Computed values

At the HSE06 with spin–orbit coupling level, p-type transport in PdBa2F6 [Cmce] (remark: The holes are so heavy that they may hop rather than move in bands, which the calculation assumes) shows a 900 K Seebeck coefficient when doped to 1e+18 carriers per cubic centimeter of 810 uV/K, a 900 K Seebeck coefficient when doped to 1e+19 carriers per cubic centimeter of 612 uV/K, a 900 K Seebeck coefficient when doped to 1e+20 carriers per cubic centimeter of 413 uV/K and a 900 K Seebeck coefficient when doped to 1e+21 carriers per cubic centimeter of 208 uV/K.